Computed values

Ru(0001) slab with an ordered (2×2) overlayer of O adatoms in threefold hcp positions (¼ monolayer), surface Ru atom (bonded to H and 9 Ru, and to Si of the adsorbate; 1.2 Å below the adsorbate-free surface's top heavy atom) beside reacted SiH4 (split into SiH2 (on Ru) and 2 × H (on Ru)), coverage = 0.99/nm2
functional: PBEsol ΔSCF on r²SCAN+rVV10 geometries
remark: its lab check passed, but had no case like this; other products may be lower
Ru 3d5/2 binding energy (referenced to the Fermi level, calibrated to one measured line): 279.70 eV
Ru 3d5/2 binding energy shift relative to the substrate peak: -0.29 eV